Computed values

At the GW (G0W0 from HSE06) level, LaSH [#187] (at p = 3 GPa) shows a calculated smallest direct gap of 3.903 eV.
According to r²SCAN50, KB$_3$S$_5$ [#1] has a calculated smallest direct gap of 6.290 eV.
At the DFT-HSE06 level, LuBiC$_3$N$_6$ [#146] shows a calculated smallest direct gap of 4.027 eV.
At the evGW0@r²SCAN level, Cs$_2$PdS$_2$ [#36] ((100)-plane biaxial strain: -1.2%) shows a calculated smallest direct gap of 3.001 eV.